Calculated properties

HSE12s run on ZrCo₃B [No. 221] finished: computed band gap = 0.0 eV